[LDA] orthorhombic Y3AlC3 (Pmma, #51), Cd substituting for Al, 1 out of 4 (remark: doubtful: it includes the strain energy of another functional's geometry): substitutional energy = 0.69 eV
[r²SCAN] BaSr4Zn (P4/mmm), In substituting for Zn, 1 in 4 (remark: doubtful): substitutional energy = -0.82 eV
[GGA-PBEsol] hexagonal TiMoN2 (P6_3/mmc, #194), W substituting for Mo, 1 out of 8: substitutional energy = 0.11 eV
[r2SCAN+rVV10] rhombohedral MgSc2GeO6 (R3, #146), Y substituting for Sc (site 1 of 2), 1 out of 14 (remark: doubtful: the cell isn't fully relaxed): substitutional energy = 0.25 eV
[r²SCAN] KTaO3 (C2/c), Ba substituting for K, 1 in 8: substitutional energy = -1.14 eV
[HSE] TiCu2Al (Fm-3m), Ag substituting for Al, 1 in 8: substitutional energy = 1.13 eV
[GGA-PBEsol] tetragonal Rh3Zn (I4/mmm, #139), In substituting for Zn, 1 out of 8: substitutional energy = 0.17 eV
[PET-OMat-S (machine-learned potential)] trigonal Pd6S (P-31c, #163), Sn substituting for Pd, 1 out of 36: substitutional energy = -0.93 eV
[HSE] tetragonal ordered W0.5Mo2.5Al (P-4m2, #115), Mn substituting for W, 1 out of 4: substitutional energy = 2.41 eV
[WC] monoclinic La2ScInO6 (P2_1/c, #14), Sn substituting for In, 1 out of 4 (remark: doubtful: it includes the strain energy of another functional's geometry): substitutional energy = 1.45 eV
[GGA-PBEsol] triclinic LiC2HO2 (P-1, #2), Ge substituting for C (next to 1 H), 1 out of 12: substitutional energy = 2.22 eV
[HSE] orthorhombic Pb3SnSe4 (Pmn2_1, #31), Sb substituting for Pb (site 1 of 2), 1 out of 12 (remark: doubtful): substitutional energy = 1.60 eV
[MS0] monoclinic Y4SbAsSe2 (P2/m, #10), W substituting for Sb, 1 out of 4 (remark: doubtful: it includes the strain energy of another functional's geometry): substitutional energy = 5.90 eV
[HSE] orthorhombic ordered AlP0.625Sb0.375 (Amm2, #38), S substituting for P (site 1 of 4), 1 out of 20 (remark: doubtful): substitutional energy = 0.53 eV
[GGA-PBEsol] rhombohedral CoSnF6 (R-3, #148), Cu substituting for Co, 1 out of 4: substitutional energy = 0.46 eV
[LDA] orthorhombic NbPt3 (Pmmn, #59), Au substituting for Pt (site 2 of 2), 1 out of 24 (remark: doubtful: it includes the strain energy of another functional's geometry): substitutional energy = 0.83 eV
[AM05] A15 Ta3Au (Pm-3n), Co substituting for Au, 1 in 8 (remark: doubtful: it includes the strain energy of another functional's geometry): substitutional energy = -0.10 eV
[GGA-PBEsol] Sr2NbN3 (C2/c), Si substituting for N (site 3 of 4), 1 in 12: substitutional energy = 3.48 eV
[rMS-RPBEl] orthorhombic Ga3Al4P7 (Imm2, #44), Zn substituting for Al (site 1 of 2), 1 out of 8 (remark: doubtful: it includes the strain energy of another functional's geometry): substitutional energy = 1.84 eV
[MS-PBEl] Au7AgIn2Sn2 (C2/m), Ga substituting for Sn, 1 in 4 (remark: doubtful: it includes the strain energy of another functional's geometry): substitutional energy = 0.29 eV
[r²SCAN] cubic NbMoCr4 (F-43m, #216), Re substituting for Mo, 1 out of 4: substitutional energy = -0.21 eV
[r2SCAN+D3(BJ)] orthorhombic TaWS4 (Pmmn, #59), Nb substituting for Ta, 1 out of 4: substitutional energy = -0.02 eV
[HSE] cubic V6WGe (Pm-3, #200), Mn substituting for W, 1 out of 4: substitutional energy = 1.31 eV
[HSE] TiSi4TaC6 (P3m1), Ge substituting for Si (site 1 of 4), 1 in 16: substitutional energy = 1.24 eV